Q: What does optB88-vdW//rev-vdW-DF2 give for an adlayer of Me-amd on Ru(10-11) (1.59 nm² cell, Me-amd: N,N'-dimethylacetamidinate) (remark: not checked against measurements; at best metastable in rev-vdW-DF2; a forced packing, past saturation)?
A: The Ē_f per adsorbate (θ = 5.0 nm⁻², zero of energy: CH₄(g), NH₃(g), H₂(g)) is 4.23 eV.

Q: What does optB88-vdW//rev-vdW-DF2 give for an adlayer of CH3C on Mo(321) (1.11 nm² cell)?
A: The mean reaction energy per adsorbate for forming the adlayer from CH₄(g) and H₂(g), at 9.9 nm⁻² is 1.37 eV and the mean reaction energy per adsorbate for forming the adlayer from CH₄(g) and H₂(g), at 10.8 nm⁻² is 1.54 eV.